1. hydroxylated α-cristobalite SiO2(101) (4.9 OH/nm², as single silanols) with 0.6 HCl/nm² added, recoil ejection of SiCl from the surface, SiCl recoiling as a unit along the outward normal, bound to the surface by 3 Si–O bonds, its Si initially 3.51 Å below the uppermost atom, 1.63 nm² supercell at 0 K: r2SCAN molecular dynamics (remark: not checked against measurements; a weaker kick already tears the group apart; the threshold for a recoil of one of its atoms alone could be quite different) threshold recoil energy 40.4 eV, ratio of the threshold recoil energy to the frozen-atom removal energy 2.54
2. (001) face of bare monoclinic HfO2, ordered monolayer of the phosphonic acid C7H9O3P (R-PO(OH)2 → RPO3H* + H*, R = benzyl, H* on a surface anion): rev-vdW-DF2 (remark: not checked against measurements; the surface may rebuild to a lower form; a small difference, which magnifies errors; at one density or more, includes a rearrangement of the surface; at one density or more, protons moved, so the layer isn't quite the equation's product) reaction energy per added molecule (on going from 2.53 to 3.79 per nm², negative if favourable) -2.8 eV